DFT results

1. Au2H2SeS (Cm): RPA@r2SCAN (remark: doubtful: it includes the strain energy of another functional's geometry) mixing energy relative to AuHS and AuHSe in the Aem2 structure 2.727 meV atom⁻¹
2. Au<sub>4</sub>H<sub>4</sub>SeS<sub>3</sub> (No. 8): HSE06+D3(BJ) (remark: doubtful: the cell and its end members may not have kept one structure) mixing energy relative to AuHS and AuHSe in the Aem2 structure 2.269 meV atom⁻¹